Computed values

monoclinic Rb$_4$ZnO$_3$ [#9]
functional: GGA-PBE
crystal density: 3.85 g/cc
energy relative to competing phases: 26 meV per atom
crystal binding energy relative to isolated atoms: 2.84 eV per atom

triclinic K$_3$(H$_2$SO$_4$)(HSO$_4$)$_3$ [#1]
functional: r²SCAN
crystal density: 2.22 g/cc
crystal binding energy relative to isolated atoms: 4.08 eV per atom

Ca3Al [Cmcm]
functional: GGA-PBE
crystal density: 1.76 g/cc
crystal binding energy relative to isolated atoms: 2.39 eV per atom
D(E$_F$): 0.96 per eV per atom
experimental value: Ca3Al (amorphous): density = 1.8 g/cm³

Cs2Hg6Te7 [P42nm]
functional: r²SCAN+rVV10
crystal density: 6.94 g/cc
energy relative to competing phases: 39 meV per atom
crystal binding energy relative to isolated atoms: 1.97 eV per atom

K3AuPb4 [Pmmn]
functional: r²SCAN+rVV10
crystal density: 6.47 g/cc
energy relative to competing phases: -6 meV per atom
crystal binding energy relative to isolated atoms: 2.69 eV per atom

orthorhombic SmAgAs$_2$ [#62]
functional: r²SCAN
crystal density: 7.94 g/cc
energy relative to competing phases: 4 meV per atom
D(E$_F$): 0.11 per eV per atom

MnBeSi [P4/nmm]
functional: r²SCAN
crystal density: 4.56 g/cc
crystal binding energy relative to isolated atoms: 4.00 eV per atom
D(E$_F$): 0.224 per eV per atom

rhombohedral BaCO$_3$ [#160], treated as non-magnetic
functional: r²SCAN
crystal density: 4.38 g/cc
crystal binding energy relative to isolated atoms: 6.06 eV per atom
experimental value: BaCO3 (witherite, Pnma): density = 4.2 g/cm³

BaF2 [P21/m]
functional: GGA-PBE
crystal density: 5.12 g/cc
crystal binding energy relative to isolated atoms: 5.21 eV per atom
experimental value: BaF2 (Fm-3m): density = 4.9 g/cm³ (single crystal, Ce-activated), cohesive energy = 5.31 eV per atom (heats of formation)

cubic CaPt [#221]
functional: GGA-PBE
crystal density: 9.16 g/cc
crystal binding energy relative to isolated atoms: 4.57 eV per atom
D(E$_F$): 0.29 per eV per atom

tetragonal CrRuSbO$_6$ [#102]
functional: r²SCAN+U
crystal density: 6.37 g/cc
energy relative to competing phases: 6 meV per atom

tetragonal Gd$_2$ReO$_5$ [#85]
functional: r²SCAN
crystal density: 9.18 g/cc
energy relative to competing phases: -16 meV per atom
crystal binding energy relative to isolated atoms: 6.74 eV per atom

LiSrAlAs2 [Pmc21]
functional: r²SCAN
crystal density: 4.07 g/cc
energy relative to competing phases: 56 meV per atom
crystal binding energy relative to isolated atoms: 3.54 eV per atom

C7H4NCl [Pmm2]
functional: r²SCAN+D4
crystal density: 0.93 g/cc

SrEu(SO3)2 [Pm]
functional: r²SCAN+rVV10
crystal density: 4.83 g/cc
energy relative to competing phases: 88 meV per atom
crystal binding energy relative to isolated atoms: 5.14 eV per atom

rhombohedral CdCr$_2$O$_7$ [#167]
functional: r²SCAN+U
crystal density: 3.03 g/cc
energy relative to competing phases: 17 meV per atom

cubic LiZrRuIn [#216]
functional: r²SCAN
crystal density: 7.62 g/cc
energy relative to competing phases: 199 meV per atom
crystal binding energy relative to isolated atoms: 4.33 eV per atom
D(E$_F$): 0.92 per eV per atom

monoclinic Sr$_2$Sb$_2$O$_3$Se$_2$ [#5]
functional: r²SCAN
crystal density: 5.20 g/cc
energy relative to competing phases: 61 meV per atom
crystal binding energy relative to isolated atoms: 4.30 eV per atom

monoclinic Li$_4$Ca$_3$V$_2$N$_6$ [#12]
functional: r²SCAN+rVV10
crystal density: 3.17 g/cc
energy relative to competing phases: 8 meV per atom
crystal binding energy relative to isolated atoms: 4.62 eV per atom

HfTiNi2 [Fm-3m]
functional: r²SCAN
crystal density: 9.77 g/cc
crystal binding energy relative to isolated atoms: 5.43 eV per atom
D(E$_F$): 1.06 per eV per atom

monoclinic Co$_2$O$_3$ [#12]
functional: r²SCAN+U
crystal density: 5.58 g/cc
energy relative to competing phases: 162 meV per atom
experimental value: Co2O3 (phase not stated): density = 5.18 g/cm³ (given as specific gravity)

rhombohedral ReCl$_3$ [#155]
functional: r²SCAN+rVV10
crystal density: 4.38 g/cc
energy relative to competing phases: 64 meV per atom
crystal binding energy relative to isolated atoms: 3.84 eV per atom
experimental value: ReCl3 (R-3m): cohesive energy = 3.65 eV per atom (heats of formation); ReCl3 (hexagonal, R-3m): density = 4.81 g/cm³

V11Al5 [Pm-3m]
functional: r²SCAN
crystal density: 5.03 g/cc
energy relative to competing phases: 23 meV per atom
crystal binding energy relative to isolated atoms: 4.60 eV per atom
D(E$_F$): 0.65 per eV per atom

tetragonal RbCaRh$_4$SiP$_3$ [#139]
functional: r²SCAN
crystal density: 5.87 g/cc
energy relative to competing phases: 45 meV per atom
crystal binding energy relative to isolated atoms: 4.87 eV per atom
D(E$_F$): 0.45 per eV per atom

rock-salt SnS [#225]
functional: r²SCAN+rVV10
crystal density: 5.19 g/cc
crystal binding energy relative to isolated atoms: 3.70 eV per atom
D(E$_F$): 0.01 per eV per atom
experimental value: SnS (Pnma): cohesive energy = 3.53 eV per atom (heats of formation); SnS (herzenbergite, Pnma): density = 5.22 g/cm³

cubic PaC [#225]
functional: r²SCAN
crystal density: 12.27 g/cc
energy relative to competing phases: -52 meV per atom
crystal binding energy relative to isolated atoms: 7.57 eV per atom
D(E$_F$): 0.77 per eV per atom

ThPdGe [P63mc]
functional: r²SCAN
crystal density: 10.47 g/cc
crystal binding energy relative to isolated atoms: 5.64 eV per atom
D(E$_F$): 0.144 per eV per atom

monoclinic Zn$_3$Sn$_3$As$_2$P$_4$ [#8]
functional: r²SCAN
crystal density: 4.87 g/cc
energy relative to competing phases: 54 meV per atom
crystal binding energy relative to isolated atoms: 3.01 eV per atom

tetragonal KIr$_2$Ga$_2$ [#139]
functional: r²SCAN
crystal density: 9.79 g/cc
crystal binding energy relative to isolated atoms: 4.36 eV per atom
D(E$_F$): 0.379 per eV per atom

orthorhombic NaAg$_3$O$_2$ [#72]
functional: r²SCAN
crystal density: 6.61 g/cc
energy relative to competing phases: -25 meV per atom
crystal binding energy relative to isolated atoms: 3.13 eV per atom

orthorhombic Cs$_3$LiPb$_4$ [#63]
functional: GGA-PBE
crystal density: 5.22 g/cc
energy relative to competing phases: 36 meV per atom
crystal binding energy relative to isolated atoms: 2.18 eV per atom
D(E$_F$): 0.03 per eV per atom

tetragonal Ti$_2$MnSi$_2$ [#127]
functional: GGA-PBE
crystal density: 4.84 g/cc
energy relative to competing phases: 63 meV per atom
crystal binding energy relative to isolated atoms: 5.38 eV per atom
D(E$_F$): 0.55 per eV per atom